Calculated properties

| crystal | space group | system | method | remark | result |
|---|---|---|---|---|---|
| polar orthorhombic (Pca21) Hf0.5Zr0.5O2 with Ca on 3.12% of the cation sites and compensating vacancies on 1.56% of the O sites | - | epitaxially strained to the (001) plane of the polar phase at 0% biaxial strain, in its own lowest-energy orientation, single Zr16Hf15CaO63 SQS | LDA | not checked against measurements | shortest edge of the pseudocubic cell 5.001 Å; middle edge of the pseudocubic cell 5.035 Å; longest edge of the pseudocubic cell 5.199 Å |
| hydroxylated wurtzite ZnO(0001), with 5.6 bridging OH per nm² | - | reaction O-H* + Sn(OMe)4 → O-Sn(OMe)3* + MeOH (first ligand exchange), 1.08 nm² cell | r²SCAN+rVV10 | this method missed its lab check on barriers; other bonds change too; the polar slab has an unscreened field | activation barrier (from the adsorbed state) 0.70 eV; overall barrier (largest rise from any state to a later one, desorption included) 1.38 eV |
| rutile-based superlattice of TiO2 and HfO2 layered parallel to the (001) plane | - | 3 and 1 cation planes in turn, stress-free, space group Imma, the ideal rutile cell's axes a ≤ b, single domain at 0 K and fixed strain | r²SCAN+rVV10 with PBEsol's Born charges and ε∞ | this method missed its lab check; undoped rutile TiO2 comes out much too soft | lowest principal static permittivity 36.2; middle principal static permittivity 97.6; highest principal static permittivity 256 |
| clean Cu(111) | - | ordered monolayer of the carboxylic acid C12H24O2 (R-COOH → RCOO* + ½ H2, R = undecyl), coverage 3.64 molecules nm⁻², 1 per surface cell | optB88-vdW on rev-vdW-DF2 geometries | this kind of calculation missed its lab check; such changes were mostly too negative; noisy by about 0.05 eV | change in work function on coating -0.81 eV |
| surface reaction SiH4_ads → SiH3_ads + H_ads on Mo(110) with 4.5 × 10¹⁴ cm⁻² of preadsorbed N(CH3)2 | - | in-plane cell area 1.12 nm² | rev-vdW-DF2 | the layer rearranges into a higher form than its reference, and a lower one may exist | Si-H distance in the transition state (breaking bond) 1.93 Å; magnitude of the transition state's imaginary frequency (rigid slab) 348 cm-1; net Bader charge on the adsorbate in the transition state -0.73 e; zero-point correction to the forward barrier -0.05 eV |
| a-In–Ga–Zn–O with cation ratio In:Ga:Zn = 2:3:1 | - | O atom (bonded to 2 In, 1 Ga and 1 Zn at 2.00 to 2.32 Å), no defects, quench #2 | LAK on r²SCAN geometries | such values missed their lab check; a learned potential made the glass | quadrupole coupling C_Q of ¹⁷O -2.82 MHz |
| hydroxylated monoclinic ZrO2(-111), with 4.5 bridging OH per nm² | - | surface O atom (bonded to H and Zr; accepting an H bond from O; 0.8 Å above the adsorbate-free surface's top heavy atom) beside intact adsorbed iPrOH, coverage 0.75 per nm² | HSE06 ΔSCF on r²SCAN+rVV10 geometries | its lab check passed, but had no case like this; a bond of the surface opens | core-level O 1s binding energy (from the vacuum level of the adsorbate-free surface, calibrated to one measured line) 535.77 eV; core-level O 1s binding-energy shift (relative to the substrate's own line) 1.14 eV |
| cleavage of bromine from surface-bound Al(CH3)Br, with Al(CH3) and Br both staying adsorbed, on Al3Ti(110) terminated by aluminum | - | - | RPBE//rev-vdW-DF2 | - | activation barrier from the adsorbed reactant 0.13 eV |
| HfPtSi | Pnma, orthorhombic | structure optimized with r2SCAN, axes chosen so that c > a > b | LAK | its Fermi surface is small, so slight doping could change this greatly | ballistic conductance per area (across the (111) plane) 0.0528 ×10¹⁵ S/m² |
| a-In–Ga–Zn–O with cation ratio In:Ga:Zn = 1:3:6 | - | H atom (neighbours Zn at 1.81 Å (which has 4 O); nearest O at 2.33 and 2.39 Å) with the most spin in its sphere at interstitial H (charge 0; as H on metal; nearest metals Zn at 1.8 Å, Zn at 2.4 Å, Ga at 2.7 Å, Ga at 2.8 Å and In at 3.3 Å) | r²SCAN | a learned potential made the glass; the structure isn't a minimum in HSE06; this form is never the stable one in HSE06 | net s spin on the atom (in its PAW sphere) 0.270 electrons |
| substitutional defect Cr_W in an unsupported 2H-WSe2 sheet one monolayer thick | - | - | rev-vdW-DF2 | its spin or shape changed in this method; a lower bound, as the guest's own compounds aren't counted; not checked against measurements | formation energy when neutral (W-rich, with Cr from bcc Cr) 0.35 eV; formation energy when neutral (Se-rich, with Cr from bcc Cr) -1.13 eV |
| hydroxylated α-Al2O3(0001), with 15.3 bridging OH per nm² | - | band of the O-H stretch of hydrogen-bonded OH bonded to two Al (the lower in wavenumber of 2 such; one mode per cell) at the reacting site after the step O-H* + SiMe3(NMe2) → O-SiMe3* + HNMe2, 1.4 nm² cell | rev-vdW-DF2 | not checked against measurements; the product may have lower forms | infrared intensity (per cell, field normal to the surface) 0.1 km/mol |